Calculated properties

2H-WSe2 [P63/mmc]
functional: PBE+D3(BJ)
theoretical minimum direct band gap: 1.568 eV
measured: smallest direct gap = 1.71 eV (2H, 77 K, A exciton transition energy, exciton binding not added)

ordered GeS0.25Se0.75 [Pm]
functional: HSE06@PBE
theoretical minimum direct band gap: 1.662 eV

zinc blende Si0.5Ge0.5
functional: hybrid DFT (HSE06)
theoretical minimum direct band gap: 2.179 eV

YInN2 [R-3m]
functional: DFT-PBE
theoretical minimum direct band gap: 1.637 eV

ordered NaCl0.5Br0.5 [R-3m], +2% biaxial strain in the (10-10) plane, other dimensions held
functional: DFT-PBEsol
theoretical minimum direct band gap: 3.888 eV

Se2Si [Ibam]
functional: PBEsol+D3(BJ)
theoretical minimum direct band gap: 1.654 eV

CdP4 [P41212]
functional: DFT (LDA)
theoretical minimum direct band gap: 1.083 eV
measured: CdP4 (monoclinic, P21/c): optical gap = 1.0 eV (polycrystal, 300 K, optical absorption edge)

strontiofluorite (F2Sr), -0.75% biaxial strain in the (001) plane
functional: DFT-PBEsol
theoretical minimum direct band gap: 6.970 eV

BaCaTi2O6 [R3m], on the lattice of BaSrTi2O6
functional: DFT-PBEsol
theoretical minimum direct band gap: 2.338 eV

ordered Ge1.5Si1.5N4 [P-6], -0.8% biaxial strain in the (0001) plane
functional: HSE06@PBE
theoretical minimum direct band gap: 4.903 eV

GeSi3 [R3m], -2% biaxial strain in the (0001) plane
functional: DFT-PBE
theoretical minimum direct band gap: 1.295 eV

Ag3KSe2 [C2/m], +3% biaxial strain in the (010) plane
functional: r2SCAN+D4
theoretical minimum direct band gap: 0.245 eV